Task: estimate the ωB97M-V/SMD//B3LYP-D4 with no outer waters result for [Au(HSO4)(H2O)] in aqueous solution (linear, singlet, ligand bound by 1 sulfuryl O, protonated at sulfuryl O; ligand, in any protonation state: sulfate).
Answer: Wiberg bond order from Au to the ligand's sulphuryl O 0.34 and Au–O(H2O) WBI 0.31

Q: What does ωB97M-V/SMD//B3LYP-D4 with no outer waters give for aqueous [Au(SO4)2]³⁻ (linear, singlet, ligand bound by 2 sulfuryl O; ligand, in any protonation state: sulfate)?
A: The Wiberg bond order from Au to the ligand's sulphuryl O is 0.36.